DFT results

[r2SCAN+rVV10] amorphous InGaZnO4 with 6.9 OH/nm², band of the antisymmetric C-H stretch of CH3 bonded to Al (2 modes per cell) at the reacting site before the step O-AlMe(OiPr)* + H2O → O-Al(OH)(OiPr)* + CH4 (earlier: AlMe2(OiPr) monomer binds at O-H and loses Me as CH4), in-plane cell area of 1.2 nm² (remark: such values missed their lab check in r2SCAN+rVV10; one small patch, and a learned potential made the glass): ω_harm (intensity-weighted mean) = 3083 cm⁻¹, anharmonic wavenumber ν̃_anh (Morse approximation) = 2955 cm⁻¹, harmonic wavenumber ν̃ of the deuterated analogue (D instead of H) = 2278 cm⁻¹
[r²SCAN] 4H-silicon carbide, defect pair of a silicon-on-carbon antisite defect and hydrogen in an interstitial position, C site with quasi-cubic stacking, spin magnetic moments of 0 μB in the +1 charge state and 1 μB in the 0 charge state, with the 0 state in a metastable atomic configuration (remark: one charge is never the lowest (negative U); such values missed their lab check): Franck–Condon shift dFC in charge state +1, from the geometry of charge state 0 = 0.68 eV, dimensionless Huang–Rhys coupling constant S for the defect relaxing in charge state +1 from its charge 0 geometry = 7.6, effective phonon energy ħΩ in charge state +1, along the +1/0 configuration coordinate = 86 meV, Franck–Condon shift dFC in charge state 0, from the geometry of charge state +1 = 0.51 eV, dimensionless Huang–Rhys coupling constant S for the defect relaxing in charge state 0 from its charge +1 geometry = 7.3, effective phonon energy ħΩ in charge state 0, along the +1/0 configuration coordinate = 63 meV